Computed values

At the TASK level, BeHg2MgTe4 (space group I-4) shows an effective mass of electrons of 0.17 mₑ.

At the r2SCAN level, SrSn2Se3 (space group P-3m1) shows a direction-averaged hole mass m_h (harmonic mean) of 0.212 mₑ.

At the HSE06 level, BaHfBi2O8 (space group C2/m) shows a calculated min. direct gap of 1.995 eV.

According to r2SCAN+rVV10, YCuAl5 (space group P4/mmm) has a DOS within ~0.2 eV of E_F of 0.299 states/eV per atom.